TiN(100) (clean surface), H2 adsorbed on a full inhibitor layer of butyltrihydroxysilane (bound by Si(nBu)(OH)3 → SiC4H11O3* + ½ H2; 5.6 per nm²), 1.78 nm² surface unit cell | r2SCAN+rVV10 | interatomic distance of the closest molecule–surface hydrogen–hydrogen pair: 2.63 Å | q_Bader of the adsorbed molecule: 0.00 e
bare Ru(0001), H2 adsorbed on a full inhibitor layer of 1,3-dimethylimidazol-2-ylidene (bound by IMe → C5H7N2* + ½ H2; 3.8 per nm²), 1.57 nm² cell | r2SCAN+rVV10 | interatomic distance of the closest molecule–surface hydrogen–hydrogen pair: 2.63 Å | q_Bader of the adsorbed molecule: -0.01 e
amorphous Ta2O5 with 4.7 OH per nm², carrying the product of O-H* + Mo(NMe2)4 → O-Mo(NMe2)3* + HNMe2 (with further changes of bonds), H2 adsorbed, 1.27 nm² cell | r2SCAN+rVV10 (remark: one patch of a glass that a learned potential made; the precursor's own reaction is doubtful; the slab has a lower form) | interatomic distance of the closest molecule–surface hydrogen–hydrogen pair: 2.10 Å | q_Bader of the adsorbed molecule: 0.01 e
4H-SiC(0001) slab with every top-layer silicon atom terminated by one hydrogen atom, (1-ethyl-1,4-cyclohexadiene)(ethylbenzene)ruthenium adsorbed, 0.98 nm² surface unit cell | r2SCAN+rVV10 (remark: crowded by its periodic images; on the hexagonally stacked one of this polytype's two terraces) | interatomic distance of the closest molecule–surface hydrogen–hydrogen pair: 2.14 Å | maximum adsorption-induced Ru–C bond stretching in the molecule: 3 % | q_Bader of the adsorbed molecule: -0.02 e
model of the native oxide film on cobalt, wurtzite CoO(0001) with bridging OH at a surface density of 5.7 nm⁻², H2 adsorbed on a full inhibitor layer of 3-hexyne (bound by hexyne + H* → C6H11*; 2.8 per nm²), 1.40 nm² surface unit cell | r2SCAN+rVV10 | interatomic distance of the closest molecule–surface hydrogen–hydrogen pair: 2.51 Å | q_Bader of the adsorbed molecule: 0.00 e
amorphous Si3N4 with 4.3 NH2 and 4.3 NH per 100 Å² of surface, H2 adsorbed on a full inhibitor layer of butyltrihydroxysilane (bound by Si(nBu)(OH)3 + NH2* → SiC4H11O3* + NH3; 3.4 per nm²), 1.16 nm² surface unit cell | r2SCAN+rVV10 (remark: one patch of a glass that a learned potential made; the slab has a lower form) | interatomic distance of the closest molecule–surface hydrogen–hydrogen pair: 2.23 Å | q_Bader of the adsorbed molecule: 0.00 e
GaN(0001), with OH on three in four of the top Ga atoms and H2O on the rest, bis(ethylcyclopentadienyl)ruthenium adsorbed, 1.05 nm² cell | r2SCAN+rVV10 (remark: the polar slab has an unscreened field; the slab has a lower form) | interatomic distance of the closest molecule–surface hydrogen–hydrogen pair: 2.07 Å | q_Bader of the adsorbed molecule: 0.02 e
clean Pt(111), H2O adsorbed on a full inhibitor layer of 3-hexyne (bound by hexyne → C6H9* + ½ H2; 3.0 per nm²), 1.67 nm² surface unit cell | r2SCAN+rVV10 | interatomic distance of the closest molecule–surface hydrogen–hydrogen pair: 1.94 Å | q_Bader of the adsorbed molecule: -0.01 e
model native oxide of W (amorphous WO3, 4.1 OH per nm²) bearing O-MoOCl3* from O-H* + MoOCl4 → O-MoOCl3* + HCl, H2 adsorbed, 1.46 nm² surface unit cell | r2SCAN+rVV10 (remark: one patch of a glass that a learned potential made; the precursor's own reaction is doubtful; the reference surface relaxed to a lower form) | interatomic distance of the closest molecule–surface hydrogen–hydrogen pair: 2.31 Å | q_Bader of the adsorbed molecule: 0.01 e
Si(100)-(2×1), with one H on each dimer atom, carrying the product of Si-H* + Ru(cymene)(chd) → Si-Ru(cymene)(chd·H)*, H2 adsorbed, 1.18 nm² surface unit cell | r2SCAN+rVV10 (remark: the precursor's own reaction is doubtful) | interatomic distance of the closest molecule–surface hydrogen–hydrogen pair: 2.46 Å
hydroxylated monoclinic ZrO2(-111), with 4.5 bridging OH per nm², carrying the product of O-H* + Mo(NtBu)2(NMe2)2 → O-Mo(NtBu)2(NMe2)* + HNMe2, H2 adsorbed, 1.33 nm² cell | r2SCAN+rVV10 | interatomic distance of the closest molecule–surface hydrogen–hydrogen pair: 2.15 Å | q_Bader of the adsorbed molecule: 0.00 e
clean W(110), H2 adsorbed on a full inhibitor layer of N,N-dimethylaniline (bound by PhNMe2 → C8H10N* + ½ H2; 2.0 per nm²), 1.48 nm² surface unit cell | r2SCAN+rVV10 | interatomic distance of the closest molecule–surface hydrogen–hydrogen pair: 2.40 Å | q_Bader of the adsorbed molecule: -0.01 e
amorphous HfO2 with 6.7 OH per nm², tetrakis(dimethylamido)hafnium adsorbed on a full inhibitor layer of CF3COOH (bound by CF3COOH + OH* → C2O2F3* + H2O; 4.2 per nm²), 1.19 nm² cell | r2SCAN+rVV10 (remark: one patch of a glass that a learned potential made) | interatomic distance of the closest molecule–surface hydrogen–hydrogen pair: 1.83 Å | Δz of the precursor's Hf from the undisturbed layer's top heavy atom, positive above it: 1.8 Å
methylated amorphous SiO2 (a model of SiOCH), with 2.8 Si-CH3 and 1.4 OH per nm², carrying the product of O-H* + Mo(PhEt)2 → O-Mo(PhEt)(PhEt·H)*, H2 adsorbed, 1.45 nm² surface unit cell | r2SCAN+rVV10 (remark: one patch of a glass that a learned potential made; the precursor's own reaction is doubtful; the slab may have a lower form) | interatomic distance of the closest molecule–surface hydrogen–hydrogen pair: 2.38 Å | q_Bader of the adsorbed molecule: -0.01 e
AlN(0001), with NH2 on three in four of the top Al atoms and NH3 on the rest, carrying the product of N-H* + Mo(NMe2)4 → N-Mo(NMe2)3* + HNMe2, H2 adsorbed, 1.00 nm² cell | r2SCAN+rVV10 (remark: the polar slab has an unscreened field; the precursor's own reaction is doubtful; the reference surface relaxed to a lower form) | interatomic distance of the closest molecule–surface hydrogen–hydrogen pair: 2.57 Å | q_Bader of the adsorbed molecule: 0.00 e